Calculated properties

formula, symmetry, theory, result
Ta2BaK2O7, #139, r2SCAN shifted to the HSE06 gap, refractive index extrapolated to infinite wavelength 1.96; optical dielectric constant 3.86; index of refraction at 589 nm 2.01; birefringence in the long-wavelength limit 0.043; birefringence at 589 nm 0.042; constringence 31
SnAl2O4F2, #62, r²SCAN, formation energy relative to the convex hull 72 meV per atom; crystal binding energy relative to isolated atoms 5.54 eV per atom; theoretical density 4.53 g/cc; DFT+SOC formation energy -2.921 eV per atom
NiYSb, #194, r²SCAN, electric field gradient V_zz at Y -0.78 ×10²¹ V/m²; yttrium electric field gradient (EFG) asymmetry parameter 0.00; electric field gradient V_zz at Ni 2.65 ×10²¹ V/m²; nickel electric field gradient (EFG) asymmetry parameter 0.00; Ni quadrupolar coupling constant C_Q (absolute value) 10.4 MHz; highest Ni NQR frequency 5.18 MHz
GaNi9Y2, #65, r²SCAN, ρλ product along the least favorable axis 14.7 ×10⁻¹⁶ Ω m²; charge-current spin polarization P_j 14 %